Within GGA-PBEsol, Mg2Rh(10-10) surface (space group P-62m) (6.5 Å slab) is found to have a work function of 4.1 eV.

A (100) film of Ti3PdAl2 (about 10 Å thick ({110} on the underlying tetragonal axes), with In for the outermost Al) was studied in GGA-PBEsol, where its work function equals 4.2 eV.

Within vdW-DF3-opt1, the (11-20) surface of Au3Ag2In (space group P-6m2) (8.9 Å film) is found to have a work function of 4.7 eV.

A (110) film of Ta3Nb4Rh (about 9 Å thick, with Zr for the outermost Nb) was studied in r²SCAN, where its work function equals 4.1 eV.

The (001) surface of Ti3MoIr (space group Cmcm) (6.6 Å film) was studied in HSE, where its work function equals 4.6 eV.

SrZnSn2(110) surface (space group P2_1/m) (9.8 Å slab) was studied in HSE (remark: doubtful: the cells may differ in a second way, such as a distortion that only some of them made, so their differences needn't come from the stated change), where its work function equals 3.6 eV.

Within HSE, the (100) surface of MnCu4S5 (space group I-4) (12.1 Å film) is found to have a work function of 6.1 eV.

Rh3PtAl4(110) surface (space group P4/mmm) (6.2 Å slab) was studied in r²SCAN+SOC, where its work function equals 4.9 eV.

Within LDA, In2GaTe3(100) surface (space group I4/mmm) (8.6 Å slab) is found to have a work function of 4.7 eV.

A (111) thin film of TiRh3 (thickness ≈ 13 Å, Ir substituted for the outermost Rh) was studied in r²SCAN-L, where its work function equals 4.9 eV.

Within LDA, the (110) surface of NiCuAl2 (space group Fm-3m) (10.3 Å film) is found to have a work function of 4.9 eV.

The (11-20) surface of BaAuO2 (space group R-3m) (8.4 Å film) was studied in r²SCAN+D4, where its work function equals 4.6 eV.

Within GGA-PBEsol, V4FeGe3(100) surface (space group I4/mcm) (9.4 Å slab) is found to have a work function of 4.5 eV.

Within GGA-PBEsol, Ru2PtNiAl4(110) surface (space group P4/mmm) (10.6 Å slab) is found to have a work function of 4.9 eV.

Within GGA-PBEsol, TaCoNi(100) surface (space group I4mm) (6.2 Å slab) is found to have a work function of 4.3 eV.

Within SOGGA, MnCoZn2(100) surface (space group I4/mmm) (3.6 Å slab) is found to have a work function of 4.1 eV.

The (100) surface of Sc3Mo4 (space group I4/mmm) (4.8 Å film) was studied in HISS, where its work function equals 3.4 eV.

Within r²SCAN, MoGe2(11-20) surface (space group P6_222) (8.8 Å slab) is found to have a work function of 4.3 eV.

Within r²SCAN, La3Al4Ge2(010) surface (space group C2/m) (4.3 Å slab) is found to have a work function of 3.1 eV.

Within HSE, Bi(Se) (site 7 of 7) in a sheet of Sn4SSe7 (on 1 of 21 sublattice sites) (remark: doubtful) is found to have a work function of 5.6 eV.

Within r²SCAN, Ag3Cu7(101) surface (space group P4/mmm) (5.6 Å slab) is found to have a work function of 4.4 eV.

Within HSE, the (11-20) surface of NbCu2 (space group P6/mmm) (4.2 Å film) is found to have a work function of 4.5 eV.

Within LDA, IrPdZnSn(100) surface (space group I-4m2) (10.3 Å slab) is found to have a work function of 4.5 eV.

Within r²SCAN, FePdSb4(001) surface (space group P2_1/c) (12.8 Å slab) is found to have a work function of 4.2 eV.

Within HSE, GdPd2Si(001) surface (space group Pnma) (8.3 Å slab) is found to have a work function of 3.5 eV.

Within rev-vdW-DF2, TiMo8(110) surface (space group I4/mmm) (13.3 Å slab) is found to have a work function of 4.9 eV.

Pt3Cu4(100) surface (space group I4/mmm) (5.5 Å slab) was studied in HSE (remark: doubtful), where its work function equals 5.5 eV.

Within GGA-PBEsol, a (001) thin film of Ni5GeAs2 (slab thickness of about 11 Å, surface indexed in the ordered cell) is found to have a work function of 5.0 eV.

Within HISS, HfTiTaPd(110) surface (space group P4mm) (9.1 Å slab) is found to have a work function of 4.1 eV.

Within r²SCAN, NbCuSe2(11-20) surface (space group P6_3mc) (3.5 Å slab) is found to have a work function of 4.8 eV.

Within r²SCAN+D3(BJ)-ATM, Hf(Sn)^× (site 1 of 2) in a sheet of HfNbSn2S8 (periodic cell with 36 atoms) is found to have a work function of 5.7 eV.

Within vdW-DF-C09, MgZrRhIn(110) surface (space group F-43m) (9.3 Å slab) is found to have a work function of 3.4 eV.